Computed values

With rev-vdW-DF2, we obtain for CH3O on the Ir(111) surface at a hexafluoroacetylacetonate precoverage of 1.9 nm⁻² (1.61 nm² cell, hfac: hexafluoroacetylacetonate) a minimum bond length from adsorbed-species oxygen to surface iridium of 2.19 Å, a d(C–H) in the adsorbate of 1.10 Å and a d(C–O) in the adsorbate of 1.45 Å.